With PBEsol, we obtain for a (100) thin film of Fe2CoPdNi2 intermetallic (film thickness ~11 Å, plane indexed on the ordered lattice, Au replacing the outermost Ni atoms) a magnetic moment per atom of 1.41 μB/atom. With HSE06, we obtain for EuPd3 (Pm-3m) a magnetic moment per atom of 1.54 μB/atom. With HSE06, we obtain for a (110)-oriented surface of MnIr4 intermetallic (I4/m, No. 87) (t_film = 4.2 Å) (remark: not the ground state) a magnetic moment per atom of 0.67 μB/atom. Calculations on CrFeIr6 intermetallic (Pmma, No. 51) with r²SCAN (remark: not the ground state) yield a magnetic moment per atom of 0.58 μB/atom. With r²SCAN, we obtain for a (001)-oriented surface of Ni5Cu4 intermetallic (I4/mmm, No. 139) (t_film = 7.0 Å) (remark: doubtful) a magnetic moment per atom of 0.34 μB/atom. Calculations on a (101)-oriented surface of Fe4Rh5Cu intermetallic (P4/mmm, No. 123) (t_film = 11.7 Å) with HISS yield a magnetic moment per atom of 1.92 μB/atom. With PBEsol, we obtain for a (10-10)-oriented surface of UAu2 intermetallic (P6/mmm, No. 191) (t_film = 4.1 Å) (remark: not the ground state) a magnetic moment per atom of 1.25 μB/atom. Calculations on Fe6CoPt2Ni intermetallic (P4mm, No. 99) with PBEsol yield a magnetic moment per atom of 1.93 μB/atom. With HSE12, we obtain for Ho2CF2 (P-3m1, No. 164) a magnetic moment per atom of 1.60 μB/atom. With HSE06, we obtain for a (100)-oriented surface of manganese platinum germanide (MnPt7Ge2) (I4/mmm, No. 139) (t_film = 5.9 Å) a magnetic moment per atom of 0.49 μB/atom. With r²SCAN, we obtain for the (110) surface of Fe2Co (I4/mmm) (7.9 Å film) a magnetic moment per atom of 2.52 μB/atom. With HSE12, we obtain for a (10-10)-oriented CmCl3 surface (P6_3/m, No. 176) (t_film = 12.7 Å) a magnetic moment per atom of 1.75 μB/atom. With PBEsol, we obtain for Mn3NiSn8 (P422) (remark: not the ground state) a magnetic moment per atom of 0.47 μB/atom. Calculations on the (100) surface of Sr2RuCuO6 (I4/m) (10.5 Å film) with PBEsol yield a magnetic moment per atom of 0.15 μB/atom. Calculations on a (0001) thin film of NiCu2Al2 intermetallic (film thickness ~10 Å, plane indexed on the ordered lattice, Mn replacing the outermost Al atoms) with HSE12s yield a magnetic moment per atom of 1.98 μB/atom. Calculations on the (11-20) surface of Ti3CrN4 (R-3m) (4.5 Å film) with PBEsol yield a magnetic moment per atom of 0.23 μB/atom.